| Crystal | Space group | Case | measured | Functional | Remark | Work function [eV] |
|---|---|---|---|---|---|---|
| TaNbP2 | Pc | (010) surface, 4.7 Å film | - | HSE06 | - | 4.6 |
| BiSbS3 | - | neutral Sb antisite on the S site (SbS) (next to 1 Bi and 2 Sb) in a sheet, 20-atom cell | - | PBE | doubtful | 5.9 |
| CoFe3 | P4/mmm | (110) facet, 7.9 Å film | - | PBE | - | 4.8 |
| PtPdSi2 | Pmc21 | (010) facet, 18.2 Å film | - | PBE | - | 4.8 |
| In | P63/mmc | (0001) surface, 13.6 Å film | In (I4/mmm): work function = 4.09 eV (polycrystal, photoelectric effect) | PBEsol | - | 4.0 |
| CrB-type niobium monoboride | Cmcm | (001) facet, 4.7 Å film | NbB (Cmcm): work function = 3.61 eV (298 K) | PBEsol | - | 3.7 |
| Pt3Ge | C2/m | (010) facet, 7.8 Å film | - | PBEsol | - | 5.3 |
| hcp technetium | P63/mmc | (10-10) facet, 9.4 Å film | Tc (P63/mmc): work function = 4.58 eV (polycrystal) | PBEsol | - | 4.6 |
| TiSi2-type titanium digermanide | - | (100) facet, 7.5 Å film | - | PBEsol | - | 4.1 |
| Pb6S5Se | C2/m | (100) facet, 6.3 Å film | - | PBE | - | 4.1 |
| FeNiB | Ima2 | (010) facet, 10.0 Å film | - | r2SCAN | - | 3.9 |
| RuAsP | Pmn21 | (100) facet, 4.4 Å film | - | LDA | - | 4.9 |